Calculations on CsYP₄O₁₂ (P2₁/c) with r2SCAN yield an average Bader volume of Cs of 34.5 Å3, an average Bader volume of Y of 12.1 Å3, an average Bader volume of P of 2.9 Å3 and an average Bader volume of O of 15.5 Å3.
With r2SCAN, we obtain for CrRuGa (I4mm) a largest sphere-integrated spin magnetic moment of 2.69 μ_B.
Calculations on Ti$_3$Zn$_4$Al$_2$ (C2/m) with r2SCAN yield a modulus of elasticity in shear of 88.0 GPa, a Young's modulus of 212 GPa, a Poisson's ratio (μ) of 0.20, a crystallographic density D$_x$ of 5.58 g cm⁻³, a bulk modulus of 119 GPa and a universal elastic anisotropy index of 0.05.
Calculations on SrCaAl (C2/m) with r2SCAN yield a C$_{46}$ of -2.0 GPa.
With r2SCAN, we obtain for Ta$_2$NbAu$_2$ (I4/mmm) a C$_{11}$ of 269 GPa, a C$_{12}$ of 189 GPa, a C$_{13}$ of 153 GPa, a C$_{33}$ of 300 GPa, a C$_{44}$ of 73.1 GPa and a C$_{66}$ of 111 GPa.
Calculations on Y$_3$PtAl$_3$Ge$_2$ (P$\bar{6}$2m) with r2SCAN yield a plasma energy ħω_p of 3.10 eV, a square root of the mean-square Fermi velocity of 3.97 ×10⁵ m/s, a figure of merit ρ$_{0λ}$ of 23.0 ×10⁻¹⁶ Ω m², a min. plasma freq. of 2.77 eV, a largest intraband plasma frequency of 3.25 eV and a resistivity scaling figure of merit ρλ for the best axis of 21.1 ×10⁻¹⁶ Ω m².
With r²SCAN+rVV10, we obtain for Rb$_3$AgHg$_2$Cl$_8$ (P$\bar{3}$m1) an E_above_hull of 60 meV per atom, a cohesion energy of 2.68 eV per atom, a crystallographic density D$_x$ of 4.07 g cm⁻³ and a SOC-corrected formation energy of -1.417 eV per atom.
Calculations on Rb$_2$NaCu$_2$F$_7$ (I4/mmm) with r2SCAN yield a net magnetic moment μ of 0.00 Bohr magnetons per atom.